Simulation summary

At the DD-PBE0 on HSE06 geometries level, a Co_Ti center in rutile TiO₂ (charge +2, spin 3/2, about Cs symmetry, nucleus: O with 3 Ti at 1.91 to 2.01 Å, 4.36 Å from the atom with the most spin, mean of 2 alike) (remark: a lower, rearranged state exists) shows an isotropic hyperfine parameter a for ¹⁷O of -0.96 MHz, an anisotropic part b of the ¹⁷O hyperfine interaction (A∥ = a_iso + 2b) of -1.10 MHz, a ¹⁷O quadrupole coupling constant of 1.46 MHz and a local spin population from Voronoi analysis of 0.017 electrons.